DD-r²SCANH with spin-orbit coupling run on LiLuSiO4 (No. 82) finished: excess of the smallest direct bandgap over the fundamental bandgap at the DD-r2SCANH level = 0.25 eV
DD-r²SCANH with spin-orbit coupling run on LiCu2VO4 (No. 31) finished: excess of the smallest direct bandgap over the fundamental bandgap at the DD-r2SCANH level = 0.06 eV
DD-r²SCANH with spin-orbit coupling run on InI (No. 63) finished: excess of the smallest direct bandgap over the fundamental bandgap at the DD-r2SCANH level = 0.08 eV
DD-r²SCANH with spin-orbit coupling run on CsNaTe (No. 129) finished: excess of the smallest direct bandgap over the fundamental bandgap at the DD-r2SCANH level = 0.11 eV
DD-r²SCANH with spin-orbit coupling run on Na2LiAuS2 (No. 72) finished: excess of the smallest direct bandgap over the fundamental bandgap at the DD-r2SCANH level = 0.22 eV
DD-r²SCANH with spin-orbit coupling run on SrP2O6 (No. 5) finished: excess of the smallest direct bandgap over the fundamental bandgap at the DD-r2SCANH level = 0.12 eV
DD-r²SCANH with spin-orbit coupling run on Rb3VO4 (No. 4) finished: excess of the smallest direct bandgap over the fundamental bandgap at the DD-r2SCANH level = 0.04 eV
DD-r²SCANH with spin-orbit coupling run on GaAsO3 (No. 148) finished: excess of the smallest direct bandgap over the fundamental bandgap at the DD-r2SCANH level = 0.22 eV
DD-r²SCANH run on Li3BeO(PO4) (No. 33) finished: excess of the smallest direct bandgap over the fundamental bandgap at the DD-r2SCANH level = 0.16 eV
DD-r²SCANH run on KLiSiF6 (No. 186) finished: excess of the smallest direct bandgap over the fundamental bandgap at the DD-r2SCANH level = 0.00 eV
DD-r²SCANH run on MgAl2S4 (No. 160) finished: excess of the smallest direct bandgap over the fundamental bandgap at the DD-r2SCANH level = 0.77 eV
DD-r²SCANH with spin-orbit coupling run on ilmenite-type CaSnO3 finished: excess of the smallest direct bandgap over the fundamental bandgap at the DD-r2SCANH level = 0.27 eV
DD-r²SCANH with spin-orbit coupling run on BaP2N4 (No. 44) finished: excess of the smallest direct bandgap over the fundamental bandgap at the DD-r2SCANH level = 0.17 eV
DD-r²SCANH with spin-orbit coupling run on β-NbON finished: excess of the smallest direct bandgap over the fundamental bandgap at the DD-r2SCANH level = 0.12 eV
DD-r²SCANH with spin-orbit coupling run on K3NBr6 (No. 12) finished: excess of the smallest direct bandgap over the fundamental bandgap at the DD-r2SCANH level = 0.00 eV
DD-r²SCANH with spin-orbit coupling run on BiAsO4 (I41/a) finished: excess of the smallest direct bandgap over the fundamental bandgap at the DD-r2SCANH level = 0.15 eV